Q: What does r2SCAN+rVV10 give for polar Pca2₁ HfO2 containing Pb on 3.12% of cation sites together with compensating O-site vacancies on 1.56% of O sites (0 GPa, one Hf31PbO63 quasirandom supercell, lowest of the unconstrained ferroelectric switching paths found, 32 formula units) (remark: not checked against measurements)?
A: The ΔE_sw (switching barrier) is 57.5 meV per formula unit.

Task: estimate the r2SCAN+rVV10 result for an N atom (bonded to 2 H and C, and to Ga of the surface; donating an H bond to O) of intact adsorbed aniline on amorphous InGaZnO4 with 6.9 OH groups/nm² (coverage 0.86 × 10¹⁴ cm⁻²) (remark: one small patch, and a learned potential made the glass; the surface is metastable, as it has a lower form).
Answer: min. N-H bond distance 1.01 angstrom, length of the longest nitrogen–hydrogen bond 1.02 angstrom, N–C bond length 1.42 angstrom, nitrogen–gallium bond distance to the surface 2.26 angstrom, r(H···O) as hydrogen-bond donor 1.98 angstrom and height along the surface normal, measured from the adsorbate-free slab's topmost heavy atom -0.1 angstrom

Q: What does transition-state theory on r2SCAN+rVV10 give for the reaction Ru(EtCp)(NC4H4) → C11H12NRu* + H* (by C-H scission; Ru(EtCp)(NC4H4) = (ethylcyclopentadienyl)(pyrrolyl)ruthenium) at a full inhibitor layer of butanethiol (bound by BuSH → C4H9S* + ½ H2; 5.7 per nm²) on pristine Ru(0001) (A = 1.57 nm², P = 10 Pa) (remark: not checked against measurements; from a constrained structure, not a true saddle; the final products' energy is unknown; the inhibitors move aside, over an unknown barrier; with estimated vibrations)?
A: The log10 of the net rate per site in s⁻¹ at 150 °C, for this reaction in the absence of competing ones is -57.0, the log10 of the net rate per site in s⁻¹ at 250 °C, for this reaction in the absence of competing ones is -46.4 and the log10 of the net rate per site in s⁻¹ at 350 °C, for this reaction in the absence of competing ones is -39.2.

Task: estimate the ωB97M-V/SMD//B3LYP-D4 result for the first transition state in the aqueous cleavage of the Si-O bond of Si(CH3)(OH)2-OSiH3 (a cluster model of a low-k organosilicate) by water (3 further explicit waters, in pure water, associative path; at this point: Si-O forms and 2 H transfers).
Answer: Wiberg bond index (WBI) for the Si-O bond to the departing group 0.53, charge of the central Si in Knizia's intrinsic atomic orbital scheme 1.76 e, leaving-oxygen IAO charge -1.05 e and Wiberg index for the partially formed Si-O bond 0.49